When WAlO4 (Cmmm) is calculated with rev-vdW-DF2, the computed E_gap is 0.00 eV.
We ran PBEsol on Mg2Cd2Se3Te (Cm) and found that its K0 is 56 GPa.
We ran GAM on Y2Fe4SiGe3 (Amm2) (remark: doubtful: it relaxed to a cell whose proportions differ from the given one's by over 8%) and found that its average DOS within approximately ±0.4 eV of the Fermi level is 0.555 states/eV per atom, its spin polarization near the Fermi level is -32.39 %, its maximum local spin moment is 2.697 Bohr magnetons and its ΔE_mix vs. I4/mmm YFe2Ge2 and I4/mmm YFe2Si2 is -22.56 meV atom⁻¹.
We ran r2SCAN on B3N2As (P3m1) (pressure: 4 GPa) and found that its average DOS within approximately ±0.2 eV of the Fermi level is 0.074 states/eV per atom, its polarization-averaged intraband plasma energy is 3.141 eV, its in-plane Drude plasma frequency is 3.431 eV, its ħω_p,c is 2.461 eV, its bulk resistivity × MFP, directional mean is 32.85 10⁻¹⁶ Ω m² and its basal-plane ρλ is 28.33 10⁻¹⁶ Ω m².
We ran r2SCAN on Cd2Zn2S3Se (P3m1) and found that its minimum optical phonon frequency ω_min at the Γ point (imaginary modes negative) is 28.42 cm⁻¹, its lattice thermal conductivity (κxx + κyy + κzz)/3 at 300 K is 4.396 W/(m·K), its κL (⊥ c, 300 K) is 4.895 W/(m·K) and its Tr(κL)/3 at 300 K with zero isotopic mass variance is 4.495 W/(m·K).
When TiZr5 (C2/m) is calculated with r2SCAN, the mean distance between the Zr site and its first-shell neighbors is 3.252 angstrom.
When Cu3Co (Pmmm) is calculated with HSE06, the computed E_gap is 0.00 eV.
We ran LDA on KRbS (P63/mmc) (remark: doubtful: the cell is unstable against strain in DFT) and found that its elastic modulus C11 is 39.41 GPa, its elastic modulus C12 is 43.10 GPa, its elastic modulus C13 is 7.46 GPa, its elastic modulus C33 is 39.85 GPa and its elastic modulus C44 is 12.03 GPa.
When K2CdBr3Cl (Cm) is calculated with r2SCAN, the effective mass of electrons is 0.39 m_e.
We ran PBEsol on Ba4Zr3O10 (I4/mmm) and found that its formation energy is -3.30 eV atom⁻¹.
We ran PBEsol+SOC on Cs2PdBr3Cl (Amm2) and found that its computed direct gap Eg,dir is 1.368 eV.
We ran WC on NiAl7 (Fm-3m) and found that its computed E_gap is 0.00 eV.